First-principles data

## K2NaCoF6 (F-43m)
SevenNet-0 (machine-learned potential) results
remark: doubtful: the cell and its end members may not have kept one structure
energy of mixing from K3CoF6 and Na3CoF6 in the Fm-3m structure: 56.19 meV/atom